crystal	space group	theory	remark	formation energy [eV/atom]
hexagonal potassium selenide KSe	P6$_{3}$/mmc, hexagonal	DFT-PBEsol	-	-0.92
tetragonal titanium cobalt phosphide Ti$_{4}$CoP	I422, tetragonal	DFT-PBEsol	-	-0.71
rhombohedral ordered Zn$_{0.8}$Hg$_{0.2}$Te	R3m, rhombohedral	DFT (LDA)	-	-0.21
tetragonal Ti$_{3}$WPt$_{2}$ intermetallic	P4/mmm, tetragonal	TM	doubtful: it includes the strain energy of another functional's geometry	-0.59
monoclinic AlGa$_{2}$B$_{3}$N$_{2}$Sb$_{4}$	Cm, monoclinic	DFT-r2SCAN	-	0.10
tetragonal lead gallium aluminum selenide PbGaAlSe$_{4}$	P4/nbm, tetragonal	DFT (LDA)	doubtful: it includes the strain energy of another functional's geometry	-0.64
rhombohedral ordered In$_{0.5}$Al$_{0.5}$As$_{0.5}$Sb$_{0.5}$	R3m, rhombohedral	DFT-PBEsol	-	-0.14
Fr3CsBr4I4	Amm2	SOGGA	-	-1.23
orthorhombic Mg$_{5}$ZrPd$_{3}$Zn$_{3}$ intermetallic	Imm2, orthorhombic	SOGGA	-	-0.37
tetragonal indium gallium aluminum antimonide In$_{3}$Ga$_{2}$Al$_{2}$Sb$_{7}$	I$\bar{4}$m2, tetragonal	vdW-DF3-opt1	-	-0.10
Mg3Cd2O5	C2/m	DFT-r2SCAN	-	-2.21
GaAl3P2As2	Pmm2	PET-OMat-S (machine-learned potential)	-	-0.50